DFT results

Formula & Space group & Case & Functional & Remark & Result \\
\hline
GaSeI (110) & #88 & - & DFT (r2SCAN) & - & surface energy 0.03 J/m² \\
Hf$_{2}$Pt$_{2}$SnGe & #31 & - & r2SCAN+rVV10 & - & bulk modulus 171 GPa \\
TlV$_{4}$Se$_{5}$S$_{3}$ & #8 & - & DFT (r2SCAN) & - & volume 24.7 Å³ per atom \\
TiTaMo4 & Cmmm & (131) surface & DFT (r2SCAN) & - & work function 4.62 eV \\
Ba$_{4}$Ni$_{3}$Cr(P$_{2}$O$_{7}$)$_{4}$ & #1 & - & r2SCAN+U & - & shear modulus 35 GPa; Young's modulus 88 GPa \\
YMoO3 & Pnma & - & r2SCAN+U+rVV10 & - & shear modulus 73 GPa; Young's modulus 194 GPa \\
Hf$_{3}$TiGe$_{7}$TcF$_{32}$ & #1 & - & r2SCAN+rVV10 & - & energy of formation -2.94 eV per atom \\
CdTa$_{3}$S$_{6}$ (0001) & #182 & - & DFT (r2SCAN) & - & surface energy 0.44 J/m² \\
LiNiAl2 & Fm-3m & (210) surface, no spin & DFT (r2SCAN) & - & work function 3.44 eV \\
KPrPd$_{6}$O$_{8}$ & #200 & - & DFT (r2SCAN) & 4f moments left out & net moment 0.00 μB per atom \\
Y$_{5}$Ag$_{2}$Sb$_{2}$ & #64 & neutral missing Sb atom (VSb) & r2SCAN+rVV10 & - & change of the net moment by a vacancy -1.11 μB \\
LaBeB$_{5}$ & #99 & - & r2SCAN+rVV10 & - & net moment 0.00 μB per atom \\
Yb$_{3}$LuNiCu$_{3}$Sn$_{4}$ (011) & #26 & - & DFT (r2SCAN) & on the Yb3LuCu2Sn2 side of (011), next to Cu and Lu & energy of NH3's fragments side by side in r2SCAN -1.84 eV \\
NiIn8Se6 & Pnnm & (110) surface, no spin & r2SCAN+rVV10 & - & work function 4.55 eV \\
LiTi$_{3}$O$_{4}$ & #12 & - & DFT (r2SCAN) & - & density 4.90 g/cm³; energy above competing phases 87 meV/atom; cohesive energy 6.12 eV/atom; states at Fermi level 0.36 per eV per atom \\
Y$_{3}$Ag$_{2}$In & #164 & - & DFT (r2SCAN) & - & volume 24.8 Å³ per atom \\